tungsten molybdenum sulfide W2MoS6 (space group Cm, #8); PET-MAD-S 1.6+D3(BJ) (machine-learned potential); volume: 17.8 Å³/atom
NiAs-type CrTe(10-10) surface, t_film = 7.0 Å; GGA-PBEsol; surface energy: 0.58 J/m2
tantalum silicide TaSi2 (space group P3212, #153), neutral V_Ta, 27-atom simulation cell; r²SCAN; density of states within about 0.4 eV of the Fermi level: 0.274 states/eV per atom
4H-Ag (space group P63/mmc), (0001) surface, 4.7 Å film; DFT-LDA (remark: doubtful: it includes the strain energy of another functional's geometry); surface energy: 1.16 J/m2; vs measured: Ag (Fm-3m): mean surface energy 1.14 J/m² (crystal-vapor)